## V4MnO5 (space group #8)
r2SCAN+U results
average volume per atom: 10.9 A^3/atom

## HgTl2O2 (space group #12)
r2SCAN+rVV10 results
average volume per atom: 23.1 A^3/atom

## Fe2K3Cl9 (space group #8)
r2SCAN+U results
average volume per atom: 29.2 A^3/atom

## SiH3Cl (space group P21/c)
r2SCAN+D4 results
average volume per atom: 16.3 A^3/atom